First-principles data

CaEu3N2H2 (space group Cm) | DFT (r2SCAN) | density 6.43 g/cc | formation energy with respect to competing phases 11 meV atom⁻¹ | cohesive energy per atom 3.79 eV/atom | density of states at the Fermi level 0.50 per eV per atom
La2SeS2 (space group Pnma) | r2SCAN+D4 | net magnetic moment μ 0.00 μ_B/atom
LiPN2 (space group I-42d) | hybrid DFT (HSE06) | theoretical Eg 5.14 eV
Ca2PdSn (space group Fm-3m) | DFT (PBE) | mean atomic volume 25.3 A^3/atom